Simulation summary

Q: What does DFT (PBEsol) give for HfW2C2 [Immm, #71] (on the lattice of TiW2C2)?
A: The electronic DOS in a window of about ±0.2 eV centered on the Fermi energy is 0.370 states/eV per atom.